{"compound": "Ba2AuZn3Sn4", "space_group": "P-4m2", "method": "r2SCAN", "mean Bader charge (Ba) [e]": 1.26, "mean Bader charge (Au) [e]": -0.93, "mean Bader charge (Zn) [e]": -0.11, "mean Bader charge (Sn) [e]": -0.31}
{"compound": "Na4Li2SnO5", "space_group": "I4mm", "method": "r2SCAN", "mean Bader charge (Na) [e]": 0.84, "mean Bader charge (Li) [e]": 0.89, "mean Bader charge (Sn) [e]": 2.33, "mean Bader charge (O) [e]": -1.49}